trimagnesium diphosphide [P$\bar{3}$m1] was studied in r²SCAN+D3(BJ), where its C$_{13}$ equals 33.18 GPa, its C$_{33}$ equals 116.3 GPa, its C$_{44}$ equals 36.39 GPa, its Voigt-Reuss-Hill Poisson ratio ν$_{VRH}$ equals 0.290, its longitudinal wave speed c$_L$ in a polycrystal equals 6.960 km s⁻¹ and its speed of sound (shear waves, polycrystal) equals 3.788 km s⁻¹.